Computed values

- HgCdC2N4 (P-3m1), m/n superlattice, m = 3, n = 3: PBEsol electron effective mass 0.97 m₀
- hafnium zirconate (Pm), m/n superlattice, m = 1, n = 1: PBEsol+SOC (remark: doubtful) electron effective mass 1.17 m₀
- ZrHfSSe3 (Pm): LAK (remark: doubtful) electron effective mass 0.58 m₀
- scandium gallium niobium oxide (ScGaNb2O8) (P-1), m/n superlattice, m = 2, n = 2: LAK (remark: doubtful) electron effective mass 1.95 m₀